Calculations on the reaction Al* + 3 F* + CH3CN(g) → Al vacancy + AlF3(CH3CN)(g) at a top Al atom (originally bonded to 5 F) on α-AlF3(01-12), 5c site (A = 1.92 nm² per surface cell) with rev-vdW-DF2//r2SCAN+rVV10 (remark: not checked against measurements) yield a ΔE_rxn per atom removed (overall reaction) of 3.41 eV.
With r2SCAN+rVV10, we obtain for the reaction Al* + 3 F* + TMEDA(g) → Al vacancy + AlF3(TMEDA)(g) (TMEDA = tetramethylethylenediamine) at a top Al atom (originally bonded to 3 F and 3 O) on fluorinated α-Al2O3(0001), with 10.2 F per nm² (in a rebuilt form of the surface, 1.37 nm² cell) (remark: not checked against measurements; the starting site has a lower form; the surface has many rebuilt forms, and lower ones may exist) a ΔE_rxn per atom removed (overall reaction) of 2.42 eV.